We ran r²SCAN on YIr2B2C (space group I4/mmm) and found that its magnetic moment per atom is 0.0 μB per atom.
We ran r²SCAN+rVV10 on CsCu2ScBr6 (space group P1) and found that its magnetic moment per atom is 0.0 μB per atom.
When Hf4Ni2C (space group No. 227) is calculated with r²SCAN, the magnetic moment per atom is 0.0 μB per atom.
We ran r²SCAN on IrB3S3 (space group No. 36) and found that its magnetic moment per atom is 0.0 μB per atom.
We ran r²SCAN on ZrIr4Pt2Al3 (space group No. 123) and found that its magnetic moment per atom is 0.0 μB per atom.
When tetragonal TlInTe2 (space group I4/mcm) is calculated with r²SCAN+rVV10, the magnetic moment per atom is 0.0 μB per atom.
We ran r²SCAN on HfAlB4 (space group No. 191) and found that its magnetic moment per atom is 0.0 μB per atom.
We ran rev-vdW-DF2 on Tl3PS4 (space group No. 217) and found that its magnetic moment per atom is 0.0 μB per atom.
When LaLuSb2 (space group No. 166) is calculated with r²SCAN+rVV10, the magnetic moment per atom is 0.0 μB per atom.
When AuAlS2 (space group I-42d) is calculated with r²SCAN, the magnetic moment per atom is 0.0 μB per atom.
When YCuC (space group No. 131) is calculated with r²SCAN, the magnetic moment per atom is 0.0 μB per atom.
When LaCuBi2 (space group No. 63) is calculated with r²SCAN, the magnetic moment per atom is 0.0 μB per atom.